DFT results

NaLi$_{2}$AlH$_{6}$ (R3) by r2SCAN -> formation energy per atom -0.31 eV per atom
MnO2 (C2/m) by r²SCAN+U -> mass per unit volume 3.60 g/cm^3, energy relative to competing phases 32 meV/atom; vs lab value: MnO2 (rutile, P42/mnm): density = 5.026 g/cm³
LaTiTaO$_{6}$ (P-31c) by PBE -> net magnetic moment μ 0.00 μ_B/atom
Rb$_{2}$Pd$_{3}$Se$_{4}$ (Fmmm) by r2SCAN -> net magnetic moment μ 0.00 μ_B/atom
NiMnS2 (P3m1) by r2SCAN -> mass per unit volume 4.21 g/cm^3, cohesion energy 4.13 eV per atom
BiSnO2Cl (I4mm) by HSE06 -> calculated bandgap energy 2.46 eV
Ca$_{2}$CuFeO$_{4}$ (Imma) by r²SCAN+rVV10 -> net magnetic moment μ 0.00 μ_B/atom
CoAsO4 (Cmcm) by r²SCAN+U -> mass per unit volume 4.78 g/cm^3, energy relative to competing phases 46 meV/atom
KRu$_{3}$O$_{6}$ (P-1) by r²SCAN+rVV10 -> cell volume per atom 14.1 Å^3/atom
Pb$_{2}$AlSbO$_{6}$ (R3) by r²SCAN+rVV10 -> calculated bandgap energy 3.30 eV
Fe$_{3}$Co$_{2}$Ga (P4/mmm) by r2SCAN -> cell volume per atom 11.8 Å^3/atom
Ba2NdFeO5 (P21/c) by r²SCAN+U -> cell volume per atom 17.4 Å^3/atom